| formula | symmetry | system | method | remark | result |
|---|---|---|---|---|---|
| Cu-site Mg in amorphous Cu50Zr50 | - | mean over sites | r²SCAN | a learned potential made the glass | magnetic moment of Mg 0 Bohr magnetons; minimum interatomic distance to Mg 2.50 Å |
| titanium aluminum carbide Ti2AlC | P63/mmc, no. 194 | added Mg atom, having taken the site of one Al, which it pushed off | r²SCAN | - | local magnetic moment on Mg 0 Bohr magnetons; relaxation volume ΔV_rel 17.1 Å³; shortest Mg-Al interatomic distance 2.86 Å; shortest Mg-Ti interatomic distance 2.91 Å |